Computed values

1. rhombohedral ZrHfN2I2 (space group R3m): optB88-vdW (remark: doubtful: it includes the strain energy of another functional's geometry) enthalpy of formation -1.72 eV per atom
2. cubic Zr4C3N (space group Pm-3m): PBE enthalpy of formation -1.17 eV per atom
3. Na3As-type Na3Sb: PBE (remark: doubtful: it includes the strain energy of another functional's geometry) enthalpy of formation -0.44 eV per atom [lab value: formation enthalpy = -47.2 kcal/mol (Na3Bi type, 298 K)]
4. gamma′-AlCu3: r2SCAN enthalpy of formation -0.20 eV per atom [lab value: AlCu3 (phase not stated): formation enthalpy = -16.8 kcal/mol, or -0.182 eV/atom (298 K)]
5. monoclinic Sb2SeTe2 (space group Pm): PET-OMat-S (machine-learned potential) enthalpy of formation -0.18 eV per atom
6. Ti5C2N3 (space group R-3m): PBE (remark: doubtful: it includes the strain energy of another functional's geometry) enthalpy of formation -1.56 eV per atom
7. Hf3ZrSSe7 (space group Cm): PBE (remark: doubtful: it includes the strain energy of another functional's geometry) enthalpy of formation -1.41 eV per atom
8. trigonal Cd2BaCTe (space group P3m1): PET-MAD-S 1.6 (machine-learned potential) enthalpy of formation -0.10 eV per atom
9. orthorhombic Nb2Ta2HfC5 (space group Imm2): PET-MAD-S 1.6 (machine-learned potential) enthalpy of formation -0.81 eV per atom
10. orthorhombic Si2N2O (space group Cmc21): PBEsol (remark: doubtful: it includes the strain energy of another functional's geometry) enthalpy of formation -1.67 eV per atom [lab value: formation enthalpy = -887.5 kJ/mol (sinoite, 298.15 K)]
11. cubic Ir3CoTi4Sb4 (space group P-43m): r2SCAN enthalpy of formation -0.88 eV per atom
12. LaYO3 (space group P3m1): SevenNet-l3i5+D3(BJ) (machine-learned potential) enthalpy of formation -3.53 eV per atom